Computed values

formula; case; theory; remark; result
a-HfO₂ (6.7 OH/nm²) after dissociative adsorption of WCl₅ into WCl₄* and Cl*; H2 adsorbed, 1.19 nm² supercell, gas pressure 10 Pa; transition-state theory on optB88-vdW//r²SCAN+rVV10; "not checked against measurements; one patch of a glass that a learned potential made"; log10 of the equilibrium site occupancy (fraction of sites) by the intact molecule at 250 °C, neglecting reactions -8.4
methylated amorphous SiO2 (a model of SiOCH), with 2.8 Si-CH3 and 1.4 OH per nm², carrying the product of O-H* + Mo(C6H6)2 → O-Mo(C6H6)(C6H6·H)*; H2 adsorbed, 1.45 nm² supercell, gas pressure 10 Pa; transition-state theory on HSE06-D3(BJ)//r²SCAN+rVV10; "not checked against measurements; one patch of a glass that a learned potential made; the slab may have a lower form"; log10 of the equilibrium site occupancy (fraction of sites) by the intact molecule at 250 °C, neglecting reactions -7.4
bare W(110) surface; "HfCl4 adsorbed on a full inhibitor layer of (3-aminopropyl)triethoxysilane (bound by APTES → SiC7H18NO2* + C2H5O*; 1.3 per nm²), less one molecule per cell,, 1.48 nm² supercell, gas pressure 10 Pa"; transition-state theory on rev-vdW-DF2//r²SCAN+rVV10; "not checked against measurements; with estimated vibrations"; log10 of the equilibrium site occupancy (fraction of sites) by the intact molecule at 250 °C, neglecting reactions 0.0
OH-covered wurtzite CoO(0001) (5.7 bridging OH/nm²) as a model for the native oxide on Co; "MoCl5 adsorbed on a full inhibitor layer of 3-hexyne (bound by hexyne + H* → C6H11*; 2.8 per nm²), 1.40 nm² supercell, gas pressure 10 Pa"; transition-state theory on r²SCAN+rVV10; "not checked against measurements; the adsorbed precursor is ionized, so this holds only at about one per cell; with estimated vibrations"; log10 of the equilibrium site occupancy (fraction of sites) by the intact molecule at 400 °C, neglecting reactions -5.0